Computed values

Calculations on monoclinic SnGe2SiS8 (P2) with hybrid DFT (HSE06) yield an enthalpy of formation of -0.47 eV atom⁻¹.
With r²SCAN+D3(BJ)-ATM, we obtain for a sheet of ZrS2Br2 (C2/m) (1 layer) (remark: doubtful: it includes the strain energy of another functional's geometry) an enthalpy of formation of -1.49 eV atom⁻¹.
With DFT (PBEsol), we obtain for Ba2MgAu6Al (R-3m) an enthalpy of formation of -0.55 eV atom⁻¹.
With DFT (r2SCAN), we obtain for cubic Al4Rh3Pt (Im-3m) an enthalpy of formation of -1.11 eV atom⁻¹.
With DFT (PBEsol), we obtain for tetragonal Rh5Mg4Ge (P4/mmm) an enthalpy of formation of -0.47 eV atom⁻¹.
Calculations on spinel CdIn2O4 (Fd-3m) with DFT (r2SCAN) yield an enthalpy of formation of -1.70 eV atom⁻¹.
Calculations on monoclinic Ba6S5 (C2/m) with DFT (r2SCAN) yield an enthalpy of formation of -2.17 eV atom⁻¹.
Calculations on cubic Zr6Sc2SO (Fm-3m) with DFT (r2SCAN) yield an enthalpy of formation of -0.97 eV atom⁻¹.